compound & system & method & result \\
\hline
gaseous MoHCl4 & name: tetrachlorohydridomolybdenum & ωB97X-D3(BJ) & distance between Mo and H 1.639 Å; distance from the Mo centre to the nearest ligand Cl atom 2.212 Å; longest Mo–Cl distance from the central atom to a ligand 2.261 Å; minimum Cl-Mo-Cl angle 98 °; widest Cl–Mo–Cl angle 146 °; smallest angle between Mo–Cl and Mo–H bonds at the same Mo atom 73 ° \\
bimolecular gas-phase exchange MoO2I2 + SiH2Cl2 → MoH(O)2I + SiHCl2I & - & ωB97X-D3(BJ) & new Mo–H bond length in the first product 1.70 Å; MBO of the newly formed Mo–H bond in product 1 0.93; partial atomic charge (Hirshfeld) on Mo in product 1 0.79 e; d(Si–I) of the new bond in the second product 2.40 Å; MBO of the newly formed Si–I bond in product 2 1.21; Hirshfeld charge on Si in the second product 0.30 e \\
gaseous MoHF & name: fluorohydridomolybdenum & ωB97X-D3(BJ) & distance between Mo and H 1.717 Å; distance between Mo and F 1.877 Å; F-Mo-H bond angle 118 ° \\
gas-phase insertion MoH2Cp2 + SiH2 → MoH(SiH3)Cp2 & - & ωB97X-D3(BJ) & product Mo-H distance for the bond that was broken 3.40 Å; Mayer bond order of the broken Mo-H bond in the product 0.02; distance between the newly bonded Mo and Si atoms in the product 2.49 Å; MBO(Mo–Si) for the new bond in the product 0.89; distance between the newly bonded Si and H atoms in the product 1.50 Å; MBO(Si–H) for the new bond in the product 0.93 \\
gas-phase abstraction MoH2Cp2 + CH3 → MoHCp2 + CH4 & - & ωB97X-D3(BJ) & distance between the Mo and H atoms of the reacting bond in the first reactant 1.67 Å; Mo–H Mayer bond order in the first reactant (reacting bond) 0.84; Hirshfeld atomic charge on molybdenum in reactant 1 0.35 e \\
bimolecular gas-phase exchange MoO2Cl2 + AlH(CH3)2 → MoH(O)2Cl + Al(CH3)2Cl & - & ωB97X-D3(BJ) & new Mo–H bond length in the first product 1.70 Å; MBO of the newly formed Mo–H bond in product 1 0.93; partial atomic charge (Hirshfeld) on Mo in product 1 0.86 e; d(Al–Cl) of the new bond in the second product 2.11 Å; MBO of the newly formed Al–Cl bond in product 2 1.14; Hirshfeld charge on Al in the second product 0.58 e \\
gas-phase ligand exchange Mo(N(CH3)2)4 + BH3 → MoH(N(CH3)2)3 + BH2N(CH3)2 & - & ωB97X-D3(BJ) & new Mo–H bond length in the first product 1.69 Å; MBO of the newly formed Mo–H bond in product 1 0.92; partial atomic charge (Hirshfeld) on Mo in product 1 0.62 e; d(B–N) of the new bond in the second product 1.39 Å; MBO of the newly formed B–N bond in product 2 1.45; Hirshfeld charge on B in the second product 0.10 e \\
gas-phase abstraction MoH2Cp2 + O → MoHCp2 + OH & - & ωB97X-D3(BJ) & distance between the Mo and H atoms of the reacting bond in the first reactant 1.67 Å; Mo–H Mayer bond order in the first reactant (reacting bond) 0.84; Hirshfeld atomic charge on molybdenum in reactant 1 0.35 e \\